{"formula": "Hf₇C₃", "sg": "R-3m", "xc": "r2SCAN+D3(BJ)", "density of states N(E) averaged over approximately EF ± 0.4 eV [states/eV per atom]": 0.525}
{"formula": "YAlGe", "sg": "I4/mmm", "xc": "optB88-vdW", "density of states N(E) averaged over approximately EF ± 0.4 eV [states/eV per atom]": 0.426}
{"formula": "Zr₆FeGa₂", "sg": "P-62m", "case": "Ge-on-Ga substitution, 1 in 6", "xc": "OFR2", "density of states N(E) averaged over approximately EF ± 0.4 eV [states/eV per atom]": 1.054}
{"formula": "PtPd₄Se₈", "sg": "R-3m", "xc": "PBEsol", "density of states N(E) averaged over approximately EF ± 0.4 eV [states/eV per atom]": 0.404, "GH [GPa]": 18.28, "Young's modulus (Voigt–Reuss–Hill average) [GPa]": 49.08, "single-crystal elastic constant C11 [GPa]": 92.51, "single-crystal elastic constant C12 [GPa]": 46.53, "single-crystal elastic constant C13 [GPa]": 34.71}
{"formula": "WCo", "sg": "P6₃/mmc", "xc": "vdW-DF3-opt2", "density of states N(E) averaged over approximately EF ± 0.4 eV [states/eV per atom]": 0.927}
{"formula": "Pt₃TiNi₂Al₉", "sg": "R3", "xc": "LDA", "density of states N(E) averaged over approximately EF ± 0.4 eV [states/eV per atom]": 0.435, "mixing energy relative to PtNiAl₃ and PtTiAl₃ in the P3m1 structure [meV atom⁻¹]": 67.93}
{"formula": "Y₈ZnTe₄Se₃", "sg": "R-3m", "case": "neutral Zn-on-Y antisite (next to 2 Se, 3 Te and 1 Zn), 32-atom cell", "xc": "optB88-vdW", "density of states N(E) averaged over approximately EF ± 0.4 eV [states/eV per atom]": 0.428}
{"formula": "In₇Sn₅", "sg": "Pmm2", "case": "Al-on-Sn substitution (next to 6 In and 6 Sn), 20% Al", "xc": "r2SCAN", "remark": "doubtful", "density of states N(E) averaged over approximately EF ± 0.4 eV [states/eV per atom]": 0.434}
{"formula": "Zr₄AuSnC₂", "sg": "P-6m2", "case": "Zn-on-Au substitution, 1 in 4", "xc": "r2SCAN", "density of states N(E) averaged over approximately EF ± 0.4 eV [states/eV per atom]": 0.492}
{"formula": "K₂PdNiH₆", "sg": "P-3m1", "case": "neutral interstitial Ni, 30-atom cell", "xc": "r2SCAN", "density of states N(E) averaged over approximately EF ± 0.4 eV [states/eV per atom]": 0.117}
{"formula": "MgMoF₆", "sg": "P-31c", "case": "In-on-Mo substitution, 1 in 6", "xc": "PBEsol", "density of states N(E) averaged over approximately EF ± 0.4 eV [states/eV per atom]": 0.428, "spin polarisation of the electronic states near the Fermi level [%]": 99.95, "M_tot per cell [Bohr magnetons]": 9, "highest spin magnetic moment among all atomic sites [Bohr magnetons]": 1.153}
{"formula": "ordered LiIn₂BiSe₀.₅S₁.₅", "sg": "C2", "xc": "PBEsol", "remark": "doubtful", "density of states N(E) averaged over approximately EF ± 0.4 eV [states/eV per atom]": 0.123}
{"formula": "alpha-NbPd₃", "xc": "HISS", "density of states N(E) averaged over approximately EF ± 0.4 eV [states/eV per atom]": 0.333}
{"formula": "Cu", "case": "substitutional vanadium atom, 12.5% V", "xc": "r2SCAN+SOC", "density of states N(E) averaged over approximately EF ± 0.4 eV [states/eV per atom]": 0.469, "M_tot per cell [Bohr magnetons]": 3.057, "highest spin magnetic moment among all atomic sites [Bohr magnetons]": 2.288, "magnitude of the largest atomic orbital magnetic moment [Bohr magnetons]": 0.015}
{"formula": "MgPdNiIn", "sg": "F-43m", "case": "Cu substituting for Pd, 25% Cu", "xc": "LDA", "density of states N(E) averaged over approximately EF ± 0.4 eV [states/eV per atom]": 0.478}
{"formula": "ZrCuAl", "sg": "P-6m2", "xc": "r2SCAN-L", "density of states N(E) averaged over approximately EF ± 0.4 eV [states/eV per atom]": 0.599}